Simulation summary

[HSE06 on r²SCAN geometries] amorphous Ga-Zn-O with Ga:Zn = 5:1, Ga atom (neighbours O at 1.88, 1.92, 1.96 and 1.97 Å; H at 1.68 Å; nearest metal Zn at 2.78 Å; 1.68 Å from the defect) at an O vacancy with one H 2.3 Å away (charge 0; as H on metal; the missing O was bonded to 3 Ga; the metals nearest to the vacant site are Ga at 1.8 Å, Ga at 2.0 Å, Ga at 2.2 Å, Ga at 3.1 Å and Zn at 3.4 Å) (remark: not checked against measurements; a learned potential made the glass; this method's Ga and In couplings were 30 to 70% too small in two measured radicals; the isotropic part lacks core polarization; this form is never the stable one in HSE06): ⁶⁹Ga isotropic HFC constant = -37.6 MHz, smallest-magnitude ⁶⁹Ga A-tensor principal value = -27.0 MHz, principal ⁶⁹Ga HFCC (middle in magnitude) = -42.0 MHz, ⁶⁹Ga HFC tensor principal value of greatest magnitude = -43.8 MHz
[DFT-r2SCAN] amorphous Ga2O3, Ga atom (neighbours O at 1.89, 1.90 and 1.93 Å; nearest metal Ga at 2.99 Å; 2.29 Å from the defect) with the most spin in its sphere at an O vacancy holding one H (charge 0; as H on metal; the missing O was bonded to 4 Ga; nearest metals Ga at 1.7 Å, Ga at 2.2 Å, Ga at 2.2 Å, Ga at 2.3 Å and Ga at 3.4 Å) (remark: not checked against measurements; a learned potential made the glass; this method's Ga and In couplings were 30 to 70% too small in two measured radicals; the isotropic part lacks core polarization; this form is never the stable one in HSE06): ⁶⁹Ga isotropic HFC constant = 4874 MHz, smallest-magnitude ⁶⁹Ga A-tensor principal value = 4804 MHz, principal ⁶⁹Ga HFCC (middle in magnitude) = 4806 MHz, ⁶⁹Ga HFC tensor principal value of greatest magnitude = 5013 MHz
[DFT-r2SCAN] a-InGaZnO₄, Ga atom (neighbours O at 1.81, 1.81, 1.84 and 1.87 Å; nearest metal Zn at 2.98 Å; 5.05 Å from the defect) at an O vacancy holding one H (charge 0; as H on metal; the missing O was bonded to 1 In, 1 Ga and 2 Zn; nearest metals Ga at 2.0 Å, Zn at 2.2 Å, In at 2.3 Å, Zn at 2.4 Å and In at 3.5 Å) (remark: not checked against measurements; a learned potential made the glass; it may ionize in a larger cell; this method's Ga and In couplings were 30 to 70% too small in two measured radicals; the isotropic part lacks core polarization; this form is never the stable one in HSE06): ⁶⁹Ga isotropic HFC constant = 108 MHz, smallest-magnitude ⁶⁹Ga A-tensor principal value = 106 MHz, principal ⁶⁹Ga HFCC (middle in magnitude) = 106 MHz, ⁶⁹Ga HFC tensor principal value of greatest magnitude = 113 MHz